Task: estimate the r2SCAN meta-GGA result for decohesion at a (100) layer of silver atoms substituting for copper in copper (Fm-3m) (Ag coverage 3.92 atoms nm⁻² or 1 per 4 primitive 1×1 cells, no net cell charge, cleavage through a 1.79 Å interlayer gap).
Answer: unrelaxed E_sep (opening δ = 0.25 Å) 0.232 J m-2, unrelaxed E_sep (opening δ = 0.45 Å) 0.614 J m-2, unrelaxed E_sep (opening δ = 0.56 Å) 0.848 J m-2, unrelaxed E_sep (opening δ = 0.65 Å) 1.039 J m-2, unrelaxed E_sep (opening δ = 0.9 Å) 1.539 J m-2 and unrelaxed E_sep (opening δ = 1.4 Å) 2.285 J m-2

Task: estimate the result of a mean-field microkinetic model on RPBE//rev-vdW-DF2 (worse than guessing on published processes) for thermal ALD of TiSi on Si-terminated TiSi(210) (axes b < c < a) from TiCpCl3, then SiHCl3, then H2 (doses: 10 Pa for 2 s then 100 Pa for 10 s then 100 Pa for 10 s, with 5 s purges) (remark: this model missed its lab check; the model has no sink for the precursor's carbon, so any that stays limits growth; some by-products' volatility is assumed; no growth of TiSi, with solid TiCl3 favoured; that may be false, as this functional puts deposition too far uphill).
Answer: net Si loading per cycle at T = 100 °C 0.00 atoms/nm² and net Ti loading per cycle at T = 100 °C 0.00 atoms/nm²

Q: What does r2SCAN meta-GGA give for an O atom (bonded to 2 In and 1 Zn; 2.95 Å from the defect) at an O vacancy (charge +2; the missing O was bonded to 2 In, 1 Ga and 1 Zn; nearest metals Zn at 2.0 Å, Ga at 2.5 Å, In at 2.6 Å, In at 2.7 Å and Ga at 2.8 Å) in amorphous In-Ga-Zn-O (In:Ga:Zn = 2:1:2) (remark: not checked against measurements; a learned potential made the glass; without the cell's charged background, about 0.2 eV higher per unit of positive charge; with the core hole its sign may differ)?
A: The initial-state chemical shift of the O 1s binding energy from its mean in the defect-free film is -0.27 eV and the initial-state O 1s core-level shift (CLS) from the same atom's binding energy in the pristine structure is 0.17 eV.

Task: estimate the CCSD(T)//ωB97X-D3(BJ) result for the gas-phase dissociative ionization e⁻ + NbEtCl4 → NbEtCl3 + Cl⁺ + 2 e⁻ (remark: not checked against measurements; some of this molecule's thresholds have a large triples correction).
Answer: thermochemical reaction threshold ΔE(0 K) 16.11 eV